DFT results

## AlNbO4 (Pnc2, orthorhombic)
HSE06 results
lowest Γ-point phonon frequency excluding acoustic modes (imaginary reported as negative): 148.9 cm⁻¹

## HfNi2Si2 (I4/mmm), at 20 GPa
PBEsol results
lowest Γ-point phonon frequency excluding acoustic modes (imaginary reported as negative): 170.3 cm⁻¹

## ordered In0.6Ga0.4As0.2Sb0.8 (R3m, rhombohedral), -0.75% [0001] uniaxial strain
SOGGA results
lowest Γ-point phonon frequency excluding acoustic modes (imaginary reported as negative): 25.39 cm⁻¹

## ordered AuAlSe0.5S1.5 (C2, monoclinic)
PBEsol results
lowest Γ-point phonon frequency excluding acoustic modes (imaginary reported as negative): 32.23 cm⁻¹